First-principles data

We ran ωB97M(2)//PBE0-D3(BJ) on the gas-phase reaction Mo(acac)3 + H2 → MoH(acac)2 + Hacac (acac: acetylacetonato) (remark: not checked against measurements) and found that its ΔrH(298 K) is 199.7 kJ/mol.

We ran LC-ωPBE-D3(BJ)/SMD//B3LYP-D4 with no outer waters on the aqueous conversion of [FeF(OH)(H2O)4] (octahedral, quintet) to [FeF(OH)(H2O)3] (square pyramidal, quintet) (mass-balanced with liquid-phase water) (remark: not checked against measurements) and found that its ΔG°(25 °C) is -8.3 kJ/mol.

We ran r2SCAN+rVV10 on BCl$_3$ on a (2×1)-O overlayer at threefold hollows on Mo(110), θ_O = 1/2 ML (coverage 0.89 per nm², reacted: split into BCl2 (on Mo and O) and Cl (on Mo), 1 B-Cl bond opened) (remark: not checked against measurements; other products may be lower) and found that its ΔE$_{ads}$, reactive, from the gas phase (exothermic < 0) is -2.28 eV.

We ran HSE06 hybrid DFT on Re3B (Cmcm) (r2SCAN structure, axes a < c < b) and found that its areal ballistic conductance for transport normal to the (111) plane is 0.900 ×10¹⁵ S/m².